With LAK ΔSCF on r²SCAN geometries, we obtain for an In atom (neighbours O at 2.07, 2.07, 2.13, 2.36 and 2.38 Å; nearest metal Ga at 2.96 Å) in a-InGaZnO4 model prepared by cooling at 270 K/ps (pristine, quenched model 7) (remark: not checked against measurements; a learned potential made the glass) an In 3d core-level binding energy shift relative to the In average in the defect-free film of 0.32 eV.

Calculations on a vacancy on the indium sublattice in bixbyite In2O3 (Ia-3) (charge -3, on the In site with 6 O at 2.18 Å, atom: In with 6 O at 2.08 to 2.31 Å, 3.3 Å from the defect) with r²SCAN ΔSCF (remark: such values missed their lab check, which had only other elements) yield an In 3d core-level shift relative to the same site in the perfect crystal of -1.27 eV, a ΔEB(In 3d) relative to the perfect-crystal In site average of -1.25 eV, an initial-state In 3d binding-energy shift with respect to the corresponding site in the pristine crystal of -1.27 eV and a ΔEB(In 3d) due to final-state effects (vs. the same site in the pristine host) of 0.00 eV.

Calculations on an In atom (with a share of the trapped electrons; neighbours O at 2.08, 2.13, 2.20 and 2.24 Å; nearest metal Zn at 2.85 Å; 2.09 Å from the defect) at an O vacancy (charge 0; the missing O was bonded to 3 In; nearest metals In at 2.0 Å, In at 2.1 Å, In at 2.3 Å, In at 2.9 Å and Zn at 3.2 Å) in amorphous In-Ga-Zn oxide (In:Ga:Zn = 10:1:1) with LAK ΔSCF on r²SCAN geometries (remark: not checked against measurements; a learned potential made the glass; it may ionize in a larger cell) yield an In 3d core-level binding energy shift relative to the In average in the defect-free film of -0.19 eV.